DFT results

LAK run on Fr₂RbBiH₅F (space group I4mm, no. 107) (remark: doubtful: it includes the strain energy of another functional's geometry) finished: mixing energy relative to Fr₂RbBiF₆ and Fr₂RbBiH₆ in the Fm3̄m structure = -12.53 meV/atom